InGaZnO₄ in the amorphous phase, O atom (neighbours Ga at 2.07 Å (which has 5 O), In at 2.09 Å (5 O), In at 2.13 Å (6 O), Zn at 2.27 Å (5 O)), quenched sample #7, defects: none, rearranged to lower energy, broadening: 1 eV, energy calibration: measured ZnO peak
functional: r2SCAN with half a core hole
remark: such values missed their lab check; a learned potential made the glass
onset of the O K-edge absorption (where the cross-section reaches 0.25 Mb): 531.08 eV
centroid of the O K-edge absorption (over 528 to 548 eV): 538.48 eV
peak energy of the O K-edge absorption (1st of 2 peaks): 534.6 eV
peak energy of the O K-edge absorption (2nd of 2 peaks): 540.6 eV